When the (010) surface of iridarsenite (IrAs2) (space group P21/c) (12.2 Å film) is calculated with r2SCAN, the ionization energy is 5.08 eV. When a slab cut parallel to the (110) plane of GaP (about 10 Å thick) is calculated with HSE06@PBE, the ionization energy is 5.75 eV. We ran PBEsol on the (10-10) lonsdaleite-type Sn surface (8.0 Å film, hydrogen-capped) and found that its ionization energy is 4.55 eV. We ran LDA on the (11-20) MgCd2Te3 surface (space group P3m1, trigonal) (9.3 Å film) and found that its ionization energy is 5.69 eV. When the (11-20) GaAl2PAs2 surface (space group P3m1, trigonal) (7.9 Å film) is calculated with PBEsol, the ionization energy is 5.35 eV. We ran PBE+D3(BJ) on a slab cut parallel to the (11-20) plane of MgZnO2 (about 8 Å thick ({110} on the underlying cubic axes), with Sn for the outermost Zn) and found that its ionization energy is 5.03 eV. We ran r2SCAN on the (100) surface of Rb2SiBrI5 (space group I4mm) (7.9 Å film) and found that its ionization energy is 6.01 eV. When the (0 1 0) AlIn5As6 surface (space group Cm, monoclinic) (6.4 Å film) is calculated with PBE, the ionization energy is 4.90 eV. When the (010) surface of InGa3P2As2 (space group Cm) (6.0 Å film) is calculated with revPBE+D3(BJ), the ionization energy is 5.00 eV. We ran PBE+D3(BJ) on a two-dimensional crystal of PbHgTe2 (space group R3m, rhombohedral) (1 layer) and found that its ionization energy is 5.21 eV. In the lab, KF (Fm-3m) shows an ionisation energy of 10.44 eV (photoelectric threshold). When the (0 0 1) B1 KF surface (5.4 Å film) is calculated with TPSS, the ionization energy is 5.93 eV. We ran optB86b-vdW on the (1 0 0) ferroelectric orthorhombic HfO2 surface (7.8 Å film) and found that its ionization energy is 7.38 eV. When the (11-20) Al4PAsSb2 surface (space group R3m, rhombohedral) (10.5 Å film) is calculated with HSE06, the ionization energy is 5.41 eV. We ran PBE on the (1 0 1) SrNi2As2 surface (space group I4/mmm, tetragonal) (3.9 Å film) and found that its ionization energy is 4.62 eV. We ran LDA+SOC on a two-dimensional crystal of GeS and found that its ionization energy is 5.19 eV. We ran HSE06@PBE on the (110) surface of BN (space group F-43m) (6.4 Å film) and found that its ionization energy is 7.52 eV.